optB88-vdW//rev-vdW-DF2 run on the reaction AlH* → Al* + H* on Ni(111) (remark: the same calculation in rev-vdW-DF2 missed its lab check; the saddle is mainly another motion than the bond's breaking) finished: Ea from the adsorbed reactant = 0.74 eV